{"formula": "SrMgCoF6", "sg": "P-31c", "case": "(10-11) surface, F termination above SrF (out of SrF2) and Co, from the bulk band edges", "xc": "r2SCAN+U", "E_vac − E_VBM [eV]": 6.13}